Calculated properties

compound; space group; case; theory; remark; result
monoclinic Hf0.75Zr0.25O2, space group P21/c, with Ti substituted on 6.25% of the cation sublattice; -; σ = 0, single SQS configuration, Hf23Zr7Ti2O64; r²SCAN+rVV10; -; "mean q_B(Ti) 2.35 e; mean q_B(Hf) 2.72 e; mean q_B(Zr) 2.68 e; mean q_B(O) -1.34 e"
gas-phase protolysis Ir(cod)Cp + HI → Ir(cod)I + CpH; -; cod: 1,5-cyclooctadiene; ωB97X-D3(BJ); -; "entropy of reaction at 298 K and 1 bar 41.6 J/(mol K); zero-point energy difference (products minus reactants) 9.0 kJ/mol"
amorphous indium gallium oxide with an atomic In:Ga ratio of 1:1; -; "O atom (bonded to 3 In; 3.12 Å from the defect) at an O vacancy with one H 3.7 Å away (charge -1; as H on metal; the missing O was bonded to 1 In and 2 Ga; the metals nearest to the vacant site are In at 1.5 Å, In at 2.0 Å, In at 2.4 Å, In at 3.3 Å and Ga at 3.3 Å)"; HSE06 on r²SCAN geometries; "such values missed their lab check; a learned potential made the glass; it may ionize in a larger cell; metals trap two of the electrons, and in HSE06 such forms are almost never as stable as charge +1"; C_Q (e²qQ/h) of ¹⁷O 6.25 MHz
cubic Cu; Fm-3m; Co_Cu + O_i defect complex, 108-site cell, d_pair = 4.04 Å, 1 host neighbor in common, CN(O–Cu) = 6; PBEsol on rescaled r²SCAN geometries; not checked against measurements; binding energy (positive for attraction) 0.013 eV
amorphous In-Ga oxide (In:Ga = 1:5); -; "O atom (neighbours Ga at 1.82 Å (which has 4 O), Ga at 1.85 Å (3 O), In at 2.35 Å (5 O); 3.48 Å from the defect) at an O vacancy with one H 3.1 Å away (charge 0; as a hydroxyl; the missing O was bonded to 1 In and 2 Ga; the metals nearest to the vacant site are Ga at 1.5 Å, Ga at 1.5 Å, Ga at 3.0 Å, In at 3.0 Å and In at 3.4 Å)"; LAK on r²SCAN geometries; "not checked against measurements; a learned potential made the glass; this form is never the stable one in HSE06"; "A_iso(¹⁷O) -55.4 MHz; ¹⁷O hyperfine principal value (smallest in magnitude) -43.8 MHz; ¹⁷O HFC tensor principal value of intermediate magnitude -44.5 MHz; principal ¹⁷O hyperfine coupling constant of largest magnitude -77.8 MHz"
α-quartz GeO2; -; Ge vacancy, net spin moment: 0 μB for charge 0, 1 μB for charge -1, metastable defect configuration for charge -1; HISS; "one charge is never the lowest (negative U); such values missed their lab check"; "E_rel (q = 0, from the q = -1 geometry) 2.11 eV; Huang–Rhys factor S for relaxation in charge state 0 from the geometry of charge state -1 93; effective phonon energy at charge 0, 0/-1 configuration coordinate 20 meV; effective phonon energy at charge -1, 0/-1 configuration coordinate 18 meV; spectral width of the emission at T = 0 K (h⁺ capture, initial q = -1) 0.54 eV"
Hf0.5Zr0.5O2/SiO2 on Si(001); -; "O atom (bonded to 1 H at 0.97 Å, 1 Si at 1.70 Å and 1 Zr at 2.22 Å; bonded to the added H; 2.3 Å into the amorphous SiO2 from the SiO2/Hf0.5Zr0.5O2 interface nearest the channel's lower face) at interstitial H (charge +1; 2.8 Å into the amorphous SiO2 from the SiO2/Hf0.5Zr0.5O2 interface nearest the channel's lower face) in a stack"; HSE06; one small model of the interface; ground-state IAO charge of O -0.80 e
4H-SiC; P6_3mc; Cl-C pair (Cl_{C}–C_{Si}), most stable configuration of each charge state; DD-r²SCAN; not checked against measurements; "relaxation volume for q = +2, E_F at the VBM 2.1 Å³; relaxation volume in charge state +2 with the Fermi level at the conduction band minimum 3.1 Å³; ∂E^f/∂ε_biax, (001) plane, tensile ε > 0, q = +2, E_F = VBM -179 meV/%; rate of change of the formation energy with uniaxial-stress tensile strain along [100], q = +2, Fermi energy at the valence band edge, lowest value over orientations -115 meV/%; formation energy change per unit tensile strain under [100] uniaxial stress, highest value over orientations, q = +2, E_F at the valence band maximum 15 meV/%"
In_i in amorphous In2O3; -; q = +3, midgap Fermi level, mean over the most stable site in each supercell; r²SCAN+rVV10 on r²SCAN geometries; "not checked against measurements; a learned potential made the glass; the glass settled further in some cells"; "incorporation energy with respect to bulk In -4.30 eV; solution energy relative to an isolated In atom -6.95 eV"
amorphous LaAlO3 network; -; reaction Al-O + H2S → Al-SH + H-O of one molecule with one Al-O bond, one site chosen for a low-lying TS, bond length 1.73 Å, attacked Al neighbors: 4 O, leaving O neighbors: 2 Al + 1 La, angles to the bond: 114°, 138°; r²SCAN on r²SCAN+rVV10 geometries; "barely checked against measurements; a learned potential made the glass; other bonds change too; probably about 0.2 eV too low, to judge by coupled cluster on molecules; the search is unsure in glasses with a metal; the attacked bond doesn't fully break"; activation energy E_a from the lowest-energy pre-reaction state at the bond 0.05 eV
cubic Y2O3; Ia-3; N on O's site next to N on O's site, charge -1, spin 1/2, about C2 symmetry, nucleus: O with 4 Y at 2.28 to 2.32 Å, 4.59 Å from the atom with the most spin, mean of 2 alike; r²SCAN on HSE06 geometries; "this charge is never the stable one; in a test radical the isotropic part was over 25% off the all-electron value"; "a_iso(¹⁷O) -4.79 MHz; ¹⁷O dipolar hyperfine coupling T (A∥ = a_iso + 2T) -1.81 MHz"
single Y atom adsorbed on Fe(100); -; -; transition-state theory on r²SCAN+rVV10 with RPBE's prefactor; this method missed its lab check on barriers; "hopping rate per path in the easiest direction at 25 °C 3.4e+09 s⁻¹; hopping rate per path in the easiest direction at 100 °C 1.2e+10 s⁻¹; hopping rate per path in the easiest direction at 250 °C 5.3e+10 s⁻¹"